{"compound": "tetragonal BaO2", "space_group": "I4/mmm", "system": "(110) face, 8.0 Å thick layer", "method": "r2SCAN", "valence band maximum below the vacuum level [eV]": 3.36}